Simulation summary

r2SCAN run on Ca3Pd7Si4 [C2/m], (112) surface finished: work function = 3.80 eV